transition-state theory on rev-vdW-DF2//r2SCAN+rVV10 run on a-SiO2 with a surface OH coverage of 4.1 per nm², triethylaluminium adsorbed, 1.45 nm² cell (remark: not checked against measurements; one patch of a glass that a learned potential made; the slab has a lower form) finished: Arrhenius activation energy of molecular desorption (250 °C) = 0.94 eV, log10 of the rate constant of molecular desorption in s⁻¹ (150 °C) = 8.5, log10 of the rate constant of molecular desorption in s⁻¹ (250 °C) = 10.7, log10 of the rate constant of molecular desorption in s⁻¹ (350 °C) = 12.1, log10 of the rate constant of molecular desorption in s⁻¹ (450 °C) = 13.2